Simulation summary

## CuAlNCl (space group P3m1), (11-20) surface, 8.1 Å film
PBE results
IP: 5.17 eV

## GeSi2 (space group Cm), neutral Li_i, Ge-rich environment, 36 atoms per supercell
PBE results
remark: doubtful: it includes the strain energy of another functional's geometry
E_f: 0.30 eV